First-principles data

Li4Be2As2S (P-3m1) was studied in HSE06+D3, where its ΔEf equals -0.9 eV per atom. Within r2SCAN meta-GGA, GeMg4Ni (Cmce) is found to have a ΔEf of -0.2 eV per atom.